First-principles data

According to r2SCAN molecular dynamics, one impact of a neutral 35 eV Ar atom on clean Mo(110) surface (normal incidence, impact parameters 0.87 Å to top-layer Mo and 0.84 Å to Mo at depth 2.1 Å, slab at 0 K, depth measured from the topmost host atom, positive inward) (remark: one trajectory, not a mean) has an instantaneous separation r between the projectile and its nearest neighbour at 29.3 fs of 1.65 Å, an instantaneous separation r between the projectile and its nearest neighbour at 38.1 fs of 1.84 Å, an instantaneous separation r between the projectile and its nearest neighbour at 59.6 fs of 2.58 Å, an instantaneous separation r between the projectile and its nearest neighbour at 69 fs of 3.27 Å, an instantaneous separation r between the projectile and its nearest neighbour at 78.2 fs of 3.76 Å and an instantaneous separation r between the projectile and its nearest neighbour at 96.6 fs of 4.63 Å.
At the r2SCAN molecular dynamics level, one impact of a neutral 6.8 eV Xe atom on clean Pt(111) surface (θi = 30° from the normal, impact parameters b1 = 1.00 Å and b2 = 1.90 Å (both top-layer Pt), Ts = 0 K, depth = 0 at the topmost host atom, negative above) (remark: one trajectory, not a mean) shows an instantaneous separation r between the projectile and its nearest neighbour at 118.4 fs of 2.22 Å, an instantaneous separation r between the projectile and its nearest neighbour at 160.4 fs of 2.69 Å, an instantaneous separation r between the projectile and its nearest neighbour at 196.4 fs of 3.06 Å, an instantaneous separation r between the projectile and its nearest neighbour at 232.4 fs of 3.46 Å, an instantaneous separation r between the projectile and its nearest neighbour at 304.4 fs of 4.34 Å and an instantaneous separation r between the projectile and its nearest neighbour at 340.4 fs of 4.76 Å.
At the r2SCAN molecular dynamics level, one impact of a neutral 5 eV H atom on Si(100)-(2×1), with one Br on each dimer atom (incident along the normal, aimed at a point 0.1 Å from the highest Si atom, on a line that passes 0.77 Å from Br 2.1 Å above the top and 0.10 Å from Si at the top, slab at 0 K, depths below the host's highest atom, negative above it) (remark: one trajectory, not a mean) shows an instantaneous separation r between the projectile and its nearest neighbour at 143.3 fs of 1.28 Å.
According to r2SCAN molecular dynamics, one impact of a neutral 25 eV Ar atom on bare Cu(111) (incident along the normal, aimed at a point 0.1 Å from the highest Cu atom, on a line that passes 0.10 Å from Cu at the top and 1.36 Å from Cu 2.1 Å below the top, slab at 0 K, depths below the host's highest atom, negative above it) (remark: one trajectory, not a mean) has an instantaneous separation r between the projectile and its nearest neighbour at 46.7 fs of 2.85 Å, an instantaneous separation r between the projectile and its nearest neighbour at 62.3 fs of 3.17 Å, an instantaneous separation r between the projectile and its nearest neighbour at 78.6 fs of 3.60 Å and an instantaneous separation r between the projectile and its nearest neighbour at 94.9 fs of 4.10 Å.
According to r2SCAN molecular dynamics, one impact of a neutral 25 eV Ar atom on amorphous SiO2 with 1.4 free OH per nm² (incident along the normal, on a line that passes 0.34 Å from O 0.6 Å below the top and 1.46 Å from Si 1.2 Å below the top, slab at 0 K, depths below the host's highest atom, negative above it) (remark: one trajectory, not a mean; a learned potential made the glass) has an instantaneous separation r between the projectile and its nearest neighbour at 49.4 fs of 2.18 Å, an instantaneous separation r between the projectile and its nearest neighbour at 67.4 fs of 2.49 Å, an instantaneous separation r between the projectile and its nearest neighbour at 100.4 fs of 2.67 Å, an instantaneous separation r between the projectile and its nearest neighbour at 148.4 fs of 2.32 Å, an instantaneous separation r between the projectile and its nearest neighbour at 262.4 fs of 2.99 Å and an instantaneous separation r between the projectile and its nearest neighbour at 329.9 fs of 3.74 Å.
According to r2SCAN molecular dynamics, one impact of a neutral 25 eV He atom on 1L-MoS2 (incident along the normal, aimed at a point 0.1 Å from the highest Mo atom, on a line that passes 1.77 Å from S at the top and 1.80 Å from S at the top, slab at 0 K, depths below the host's highest atom, negative above it) (remark: one trajectory, not a mean) has an instantaneous separation r between the projectile and its nearest neighbour at 12.5 fs of 1.37 Å, an instantaneous separation r between the projectile and its nearest neighbour at 14.9 fs of 1.86 Å, an instantaneous separation r between the projectile and its nearest neighbour at 17.1 fs of 2.11 Å, an instantaneous separation r between the projectile and its nearest neighbour at 19.1 fs of 2.52 Å and an instantaneous separation r between the projectile and its nearest neighbour at 21.2 fs of 3.02 Å.
At the r2SCAN molecular dynamics level, one impact of a neutral 15 eV He atom on clean W(100) surface (normal incidence, impact parameters 0.77 Å to top-layer W and 1.23 Å to W at depth 1.5 Å, slab at 0 K, depth measured from the topmost host atom, positive inward) (remark: one trajectory, not a mean) shows an instantaneous separation r between the projectile and its nearest neighbour at 16.9 fs of 2.20 Å, an instantaneous separation r between the projectile and its nearest neighbour at 22.3 fs of 1.42 Å, an instantaneous separation r between the projectile and its nearest neighbour at 28 fs of 1.91 Å, an instantaneous separation r between the projectile and its nearest neighbour at 30.5 fs of 2.48 Å and an instantaneous separation r between the projectile and its nearest neighbour at 35.5 fs of 3.70 Å.
According to r2SCAN molecular dynamics, one impact of a neutral 50 eV Ar atom on clean monoclinic HfO2(-111) surface (normally incident, aimed 0.83 Å from O at depth 1.0 Å and 1.46 Å from Hf at depth 1.5 Å, substrate temperature 0 K, depths relative to the highest substrate atom, negative above it) (remark: one trajectory, not a mean) has an instantaneous separation r between the projectile and its nearest neighbour at 0.8 fs of 3.58 Å, an instantaneous separation r between the projectile and its nearest neighbour at 5 fs of 3.10 Å, an instantaneous separation r between the projectile and its nearest neighbour at 9.2 fs of 2.57 Å, an instantaneous separation r between the projectile and its nearest neighbour at 13.4 fs of 1.99 Å, an instantaneous separation r between the projectile and its nearest neighbour at 17.9 fs of 1.57 Å and an instantaneous separation r between the projectile and its nearest neighbour at 23.4 fs of 1.67 Å.
At the r2SCAN molecular dynamics level, one impact of a neutral 25 eV Ar atom on clean Ru(0001) surface (incidence: normal, aim offset: 0.1 Å from the highest Ru, impact parameters: 0.10 Å (Ru, top) and 1.48 Å (Ru, 2.0 Å below top), slab: 0 K, depth origin: highest host atom (negative = above)) (remark: one trajectory, not a mean) shows an instantaneous separation r between the projectile and its nearest neighbour at 41.8 fs of 2.61 Å, an instantaneous separation r between the projectile and its nearest neighbour at 53.3 fs of 3.47 Å, an instantaneous separation r between the projectile and its nearest neighbour at 64.5 fs of 3.91 Å and an instantaneous separation r between the projectile and its nearest neighbour at 75.5 fs of 4.39 Å.
At the r2SCAN molecular dynamics level, one impact of a neutral 42 eV Ar atom on graphite (0001) (incidence: normal, aim offset: 0.1 Å from center of widest top-layer gap, impact parameters: 1.32 Å (C, top) and 1.36 Å (C, top), slab: 0 K, depth origin: highest host atom (negative = above)) (remark: one trajectory, not a mean) shows an instantaneous separation r between the projectile and its nearest neighbour at 57.5 fs of 2.67 Å, an instantaneous separation r between the projectile and its nearest neighbour at 73.4 fs of 2.68 Å, an instantaneous separation r between the projectile and its nearest neighbour at 88.4 fs of 3.00 Å and an instantaneous separation r between the projectile and its nearest neighbour at 101.1 fs of 3.56 Å.